Calculated properties

GGA-PBEsol predicts that In3GaSb4 in P-4m2 has a shear modulus (Hill average) of 21.39 GPa, a Young's modulus (Hill average) of 55.31 GPa, an elastic constant C11 of 75.61 GPa, an elastic constant C12 of 22.85 GPa, an elastic constant C13 of 34.73 GPa and an elastic constant C33 of 64.28 GPa.
HSE06 gives NbV5 in Cmmm a volume of 13.9 Å³ per atom.
r²SCAN predicts that ordered Ta0.5Nb0.5Ti0.5Hf1.5Si2 in No. 6 has a density of 9.647 g/cm³, a mean distance to the nearest neighbour of 2.556 Å, a lattice constant a of 6.773 Å, a lattice constant b of 3.633 Å, a lattice constant c of 6.783 Å and a β of the conventional cell of 90.36 °.
HSE06+D3(BJ) gives Se4O9 in R-3 a volume of 12.2 Å³ per atom.
PET-OMAD-S (machine-learned potential) gives Ag2CuAuGa8 in I4/mmm a volume of 18.0 Å³ per atom.
GGA-PBEsol predicts that ordered Mg1.5Zn0.5OS in No. 5 has a volume of 16.0 Å³ per atom.
r²SCAN predicts that Rh4Ni in I4/m (at 5 GPa) has a lowest optical phonon at the zone centre (negative if imaginary) of 161.6 cm⁻¹.
MACE-MPA-0 (machine-learned potential) predicts that La2PdAgGe2 in No. 187 has a bulk modulus of 65 GPa.
r²SCAN+D3(BJ) gives CaSn2Sb in No. 123 (-4.5% biaxial strain parallel to (001)) (remark: doubtful) a mean Fermi velocity of 8.738 10⁵ m/s and an energy relative to the unstrained cell of 25.89 meV/atom.
GGA-PBEsol gives RbTlI2O6 in No. 6 a hole mass (harmonic mean over directions) of 0.717 m_e, a shear modulus (Hill average) of 16.42 GPa, a Young's modulus (Hill average) of 41.13 GPa, a Poisson's ratio (Hill average) of 0.253 and a longitudinal speed of sound in a polycrystal of 2.883 km/s.
MACE-MPA-0 (machine-learned potential) predicts that BiTaSe4 in I41/a has a formation energy of -0.35 eV per atom.
r²SCAN predicts that IrWO5 in Amm2 has a computed band gap of 0.00 eV.
rVV10 predicts that ordered GaSn0.5Si0.5Se in No. 160 has a bulk modulus of 35 GPa.
HSE06 gives phenacite-type germanium nitride (-1% biaxial strain parallel to (10-10)) a computed band gap of 3.81 eV.
PET-OMat-S (machine-learned potential) gives CuCoS2 in No. 11 an elastic Debye temperature of 361.8 K.
DD-r²SCANH predicts that I8BrCl3 in No. 1 (-0.75% biaxial strain parallel to (100)) has a computed band gap of 2.64 eV.
r²SCAN predicts that Ge5SSe3Te in R3m (+1% biaxial strain in the (0001) plane, other dimensions held) (remark: without LO-TO splitting) has a highest zone-center phonon frequency of 248 cm⁻¹.
PET-MAD-S 1.6 (machine-learned potential) predicts that In6AlAs6Sb in No. 160 has a lowest optical phonon at the zone centre (negative if imaginary) of 24.01 cm⁻¹.
r²SCAN gives BSi2As in No. 122 a formation energy of -0.10 eV per atom.
GGA-PBEsol predicts that MgCd3Te4 in P3m1 (+2% uniaxial strain along [1-100]) has an energy relative to the unstrained cell of 1.577 meV/atom and a uniaxial stress, positive in tension of 0.756 GPa.
r²SCAN predicts that NaSrRhF6 in No. 149 has a computed smallest direct gap of 2.749 eV.
GGA-PBEsol gives YHfZn2 in No. 123 a density of states within about 0.2 eV of the Fermi level of 0.772 states/eV per atom, a mean Fermi velocity of 2.386 10⁵ m/s, a shear modulus (Hill average) of 41.79 GPa, a Young's modulus (Hill average) of 108.9 GPa, an elastic constant C11 of 117.8 GPa and an elastic constant C12 of 79.08 GPa.
GGA-PBEsol predicts that HfPdNiCu in No. 47 has a lowest optical phonon at the zone centre (negative if imaginary) of 81.83 cm⁻¹.
GGA-PBEsol gives Nb4W in No. 87 a density of states within about 0.2 eV of the Fermi level of 1.123 states/eV per atom.